First-principles data

Compound, Symmetry, Method, Energy separation between the spin-up and spin-down valence band maxima [eV], Opposite-spin conduction band edge above the CBM [eV]
AgCrF₄, P2₁/c, r2SCAN+U, 0.24, 0.65
KVP4O12, C2/m, r2SCAN+U, 1.55, 1.24
CrO₈V₃Zn₂, R3̄, r2SCAN+U, 1.12, 0.76
AgCl₆KU, P3̄1c, r2SCAN+U, 0.26, 0.90